{"compound": "Cu2HfS3", "space_group": "P21/m", "method": "PET-MAD-S 1.6 (machine-learned potential)", "compression modulus [GPa]": 55}
{"compound": "CoAuSn2", "space_group": "P-3m1", "method": "PET-OMat-S (machine-learned potential)", "compression modulus [GPa]": 94}
{"compound": "Hf4Ti2PdSb", "space_group": "Pm", "method": "HSE06 hybrid DFT", "compression modulus [GPa]": 126}
{"compound": "Cd2KF5", "space_group": "Immm", "method": "SevenNet-0 (machine-learned potential)", "compression modulus [GPa]": 53}